Ba2WTeO8 (space group I-4); revPBE (remark: doubtful); hole mass (harmonic mean over directions) 3.406 m_e
MgAgAs-type PbAuY, (110) surface, 14.3 Å slab; PBEsol; calculated band gap 0.00 eV
L12 TiNi3 (space group Pm-3m), (111) surface, 4.1 Å film; LDA (remark: doubtful: it includes the strain energy of another functional's geometry); surface energy 2.57 J/m2
intermetallic ZnSnBi2 (space group R3m); PBE; formation energy 0.07 eV/atom